Simulation summary

crystal  symmetry  case  theory  result
LiMgGa₁₀O₁₆  C222₁  wavelength: 633, thickness: 10  PBEsol, from the optical spectrum  plasma energy of the free electrons 2.56 eV
Ba₂Pd  I4₁/amd  wavelength: 633, thickness: 10  DFT-PBEsol  yellowness b* 14; chroma C* 14; share of sunlight that a flat surface absorbs 50 %; transmittance of daylight through a film 10 nm thick 45 %; width of the hyperbolic range of photon energy 0.00 eV; contrast of the reflectance between polarisations at 633 nm 9 points
Rb₂GaAlSn₄  Cc  -  DFT-HSE06  calculated least direct gap 0.96 eV
XeF₂  I4/mmm  (101) face  r2SCAN+rVV10  surface energy 0.2 J/m2
Mg5Ga6O14  P-1  -  HSEsol  volume 10 Å³/atom
NiCu₃Be₄  I4/mmm  -  DFT-r2SCAN  bulk modulus 163 GPa
BaY₂ZrTe₆  P3̄1m  -  DFT-HSE06  calculated band gap 1.2 eV
AlCl₃  R3̄c  -  DFT-r2SCAN  density-of-states mass of the electrons 0.67 mₑ; density-of-states mass of the holes 1.88 mₑ; electrons' least distance to the next band, among the states near their edge 2.74 eV; electron mass in the lightest direction 0.58 mₑ; electron mass in the heaviest direction 0.78 mₑ; distance from the electrons' edge to the other spin's 0.00 eV
Bi₂Ir₂O₇  P2₁  -  DFT-r2SCAN  shear modulus 60 GPa; Young's modulus 161 GPa
Li₂In₄AlAs₃Se₄  Cmc2₁  -  r2SCAN+rVV10  density 4.73 g/cm³; energy above competing phases 27 meV/atom; cohesive energy 3.46 eV/atom
Cu₂Al₂Te₃Se  Fmm2  carriers: electrons  PBEsol, with the gap widened to HSE06's  electronic permittivity with the gap widened to HSE06's 8.1; static permittivity with the gap widened to HSE06's 9.8
AlCrP2O2N4  P-1  -  DFT-HSE06  calculated band gap 3.8 eV
wurtzite ZnTe  P63mc  -  an optimally tuned hybrid (PBE-based, with a spin-orbit correction)  calculated excess of the least direct gap over the band gap, by the optimally tuned hybrid 0.00 eV
Pd₄BH₂  Cmmm  -  DFT-r2SCAN  magnetic moment 0.0 μB/atom
HfBe₂  P6/mmm  -  DFT-r2SCAN  calculated band gap 0.0 eV
Dy₄MgAl₂ZrO₁₂  P1̄  -  r2SCAN+rVV10  volume 11 Å³/atom
double perovskite Sr₂ScSbO₆  P2₁/c  -  r2SCAN, without spin-orbit coupling, over all directions  electron effective mass 0.66 m_e
Mn₂HTe  P2₁  -  DFT-r2SCAN  largest atomic moment 3.26 μB; magnetisation 0.00 T; size of the spin polarisation at Fermi level 0.00 %; lead of parallel spins over the best other order -103 meV per magnetic atom
LiZn₂GeO₄  I4̄2m  spin-orbit: if heavy  linear response in r2SCAN  electron-phonon coupling λ 0.69
TaW₂GeSi₅  P4/nmm  (001) face  DFT-r2SCAN  surface energy 1.4 J/m2
LiHg₂  P6₂22  (112̄4) face  DFT-r2SCAN  work function 3.7 eV
LaNiC2  Amm2  -  DFT-r2SCAN  resistivity at 300 K 79 μΩ cm
NiRhO3  R-3  -  DFT-r2SCAN  volume 10 Å³/atom
Te2Se  P2/c  temperature: 300, bands: hse06, carriers: holes, doping: 19  AMSET without the carriers' screening of phonons (r2SCAN's bands fitted to HSE06's, with spin-orbit coupling)  rate at which polar phonons scatter holes in the pure crystal at 300 K 16.4 per ps; Seebeck coefficient with 10¹⁹ holes per cm³ at 300 K by AMSET 364 μV/K